First-principles data

Crystal & Case & Theory & Remark & Result \\
\hline
HF$_{2}$⁻-induced splitting of Si(OH)F$_{2}$-OSiH$_{3}$ (SiO$_{2}$ model cluster) at its Si–O bond under aqueous conditions & 3 added explicit waters, c(etchant) = 1 mol/L, along the associative path & LC-ωPBE-D3(BJ)/SMD//B3LYP-D4 & this method missed its lab check & ΔG‡ at 25 °C (maximum rise in G from the reactants or any prior minimum) 36.0 kJ mol⁻¹; log10 of the Eyring rate constant per bond (s⁻¹) at 25 °C and 1 M etchant 6.5 \\
Si(OH)F$_{2}$-NHSiH$_{3}$ + HF reaction in water (Si–N bond breaking, silicon nitride cluster model) & 3 added explicit waters, c(etchant) = 1 mol/L, along the associative path & ωB97M-V/C-PCM//B3LYP-D4 & this method missed its lab check; ωB97M-V's Si-N barriers are far below those from measured etch rates & ΔG‡ at 25 °C (maximum rise in G from the reactants or any prior minimum) 41.5 kJ mol⁻¹; log10 of the Eyring rate constant per bond (s⁻¹) at 25 °C and 1 M etchant 5.5 \\
HF$_{2}$⁻-induced splitting of GeCl$_{3}$-OGeH$_{3}$ (GeO$_{2}$ model cluster) at its Ge–O bond under aqueous conditions & 1 M etchant, 3 more waters treated explicitly, associative channel, distinct from the lowest-lying path found & r2SCAN-D4/SMD//B3LYP-D4 & this method missed its lab check; rough, as a constrained structure stands in for a saddle & ΔG‡ at 25 °C (maximum rise in G from the reactants or any prior minimum) 41.8 kJ mol⁻¹ \\
the aqueous cleavage of the Si-N bond of SiH3-NHSiH3 (a cluster model of hydrogen-rich nitride or polysilazane) by OH⁻ & 3 further explicit waters, etchant at 1 mol/L, associative path & ωB97M-V/SMD//B3LYP-D4 & this method missed its lab check; ωB97M-V's Si-N barriers are far below those from measured etch rates & ΔG‡ at 25 °C (maximum rise in G from the reactants or any prior minimum) 42.8 kJ mol⁻¹; log10 of the Eyring rate constant per bond (s⁻¹) at 25 °C and 1 M etchant 5.3; log10 of the bimolecular Eyring rate constant per bond (L mol⁻¹ s⁻¹, 25 °C, dilute limit) 5.3 \\
the aqueous cleavage of the Ga-Sb bond of GaCl2(H2O)-SbH2 (a cluster model of GaSb) by OH⁻ & 3 further explicit waters, etchant at 1 mol/L, hydrolysis & ωB97M-V/SMD//B3LYP-D4 & this method missed its lab check; the metal has fewer neighbors than in many solids, so may react far more easily than its film; the metal may hold too few waters; ωB97M-V's barriers on metals are below measured ones & ΔG‡ at 25 °C (maximum rise in G from the reactants or any prior minimum) 170.9 kJ mol⁻¹; log10 of the Eyring rate constant per bond (s⁻¹) at 25 °C and 1 M etchant -17.1 \\
Si–H hydrolysis step for Si(SiH$_{3}$)$_{3}$-H in water, facilitated by HF (silicon cluster model) & 3 extra explicit H2O, [etchant] = 1 M, direct, adduct-free alternative to the lowest pathway found & ωB97M-V/C-PCM//B3LYP-D4 & this method missed its lab check & ΔG‡ at 25 °C (maximum rise in G from the reactants or any prior minimum) 157.0 kJ mol⁻¹ \\
H$_{3}$PO$_{4}$-mediated water attack that cleaves the Si–O bond of Si(OSiH$_{3}$)(CH$_{3}$)$_{2}$-OSiH$_{3}$ (a molecular model of a low-κ organosilicate) in aqueous solution & 1 M etchant, 3 more waters treated explicitly, associative channel, distinct from the lowest-lying path found & LC-ωPBE-D3(BJ)/SMD//B3LYP-D4 & this method missed its lab check & ΔG‡ at 25 °C (maximum rise in G from the reactants or any prior minimum) 111.0 kJ mol⁻¹ \\
Si–Si bond scission by H$_{2}$F$_{3}$⁻ in water for the silicon model cluster SiH(SiH$_{3}$)$_{2}$–SiH$_{3}$ & 3 extra explicit H2O, [etchant] = 1 M, direct, adduct-free alternative to the lowest pathway found & LC-ωPBE-D3(BJ)/SMD//B3LYP-D4 & this method missed its lab check & ΔG‡ at 25 °C (maximum rise in G from the reactants or any prior minimum) 129.3 kJ mol⁻¹ \\
the aqueous cleavage of the Si-N bond of Si(NH2)3-NH2 (a cluster model of silicon nitride) by HF2⁻ with NH4⁺ & 3 further explicit waters, etchant at 1 mol/L, its parts already together, an alternative to the lowest path found, associative path & LC-ωPBE-D3(BJ)/SMD//B3LYP-D4 & this method missed its lab check; ωB97M-V's Si-N barriers are far below those from measured etch rates & ΔG‡ at 25 °C (maximum rise in G from the reactants or any prior minimum) 31.0 kJ mol⁻¹ \\
HF$_{2}$⁻-induced splitting of the Si–N bond of the water-solvated silicon nitride cluster SiF$_{3}$-NH$_{2}$ & 1 M etchant, 3 more waters treated explicitly, associative channel, distinct from the lowest-lying path found & DLPNO-CCSD(T)/CBS//B3LYP-D4 plus ωB97M-V/SMD solvation & this method missed its lab check; rough, as a constrained structure stands in for a saddle; ωB97M-V's Si-N barriers are far below those from measured etch rates & ΔG‡ at 25 °C (maximum rise in G from the reactants or any prior minimum) 60.6 kJ mol⁻¹ \\
aqueous cleavage of the Si-O bond of Si(CH(CH3)2)(OH)2-OSiH3 (a cluster model of a low-k film or a silane's monolayer) by HF with H3O⁺ & 3 additional explicit water molecules, 1 M preassociated etchant, alternative associative pathway, not the lowest path found & ωB97M-V/SMD//B3LYP-D4 & this method missed its lab check & ΔG‡ at 25 °C (maximum rise in G from the reactants or any prior minimum) 70.9 kJ mol⁻¹ \\
Si–H bond-breaking reaction of Si(GeH$_{3}$)(OH)$_{2}$–H, a cluster model for SiGe, with OH⁻(aq) & 3 added explicit waters, c(etchant) = 1 mol/L, along the associative path & ωB97M-V/C-PCM//B3LYP-D4 & this method missed its lab check & ΔG‡ at 25 °C (maximum rise in G from the reactants or any prior minimum) 42.0 kJ mol⁻¹; log10 of the Eyring rate constant per bond (s⁻¹) at 25 °C and 1 M etchant 5.4 \\
HF-assisted hydrolysis of the Si–Ge bond in the SiGe cluster model Si(GeH$_{3}$)(OH)$_{2}$-GeH$_{3}$ in aqueous solution & 3 extra explicit H2O, [etchant] = 1 M, direct route, no adduct & ωB97M-V/C-PCM//B3LYP-D4 & this method missed its lab check; ωB97M-V's barriers for Ge and SiGe are far above those from measured etch rates & ΔG‡ at 25 °C (maximum rise in G from the reactants or any prior minimum) 90.3 kJ mol⁻¹; log10 of the Eyring rate constant per bond (s⁻¹) at 25 °C and 1 M etchant -3.0 \\
aqueous cleavage of the Sn-O bond of Sn(OH)3-OGa(OH)2(H2O) (a cluster model of an oxide of In, Ga, Zn or Sn, such as IGZO or ITO) by HF & extra explicit waters: 3, etchant: 1 M, path: new group binds to the metal first & ωB97M-V/SMD//B3LYP-D4 & this method missed its lab check; the metal has fewer neighbors than in many solids, so may react far more easily than its film; the metal may hold too few waters; ωB97M-V's barriers on metals are below measured ones; forms with a further bridge, which can be much lower, were left out & ΔG‡ at 25 °C (maximum rise in G from the reactants or any prior minimum) 52.8 kJ mol⁻¹; log10 of the Eyring rate constant per bond (s⁻¹) at 25 °C and 1 M etchant 3.5 \\
aqueous etching reaction in which HF acts with HCl to split the Si–N bond of Si(OH)$_{3}$-N(SiH$_{3}$)$_{2}$ (a model cluster for Si3N4) & 3 more waters included explicitly, 1 mol dm⁻³ etchant with its components already associated, proceeds associatively & LC-ωPBE-D3(BJ)/SMD//B3LYP-D4 & this method missed its lab check; ωB97M-V's Si-N barriers are far below those from measured etch rates & ΔG‡ at 25 °C (maximum rise in G from the reactants or any prior minimum) 56.1 kJ mol⁻¹; log10 of the pseudo-first-order Eyring rate constant per bond in s⁻¹ at 25 °C and 1 mol/L preassociated etchant 3.0 \\
the aqueous cleavage of the Si-Si bond of SiH-Si across the dimer of a nine-atom cage cut from Si(100) and capped with H (a cluster model of silicon) by HF & 3 further explicit waters, etchant at 1 mol/L, direct path with no adduct & r2SCAN-D4/SMD//B3LYP-D4 & this method missed its lab check; rough, as its top isn't a saddle & ΔG‡ at 25 °C (maximum rise in G from the reactants or any prior minimum) 95.7 kJ mol⁻¹; log10 of the Eyring rate constant per bond (s⁻¹) at 25 °C and 1 M etchant -4.0 \\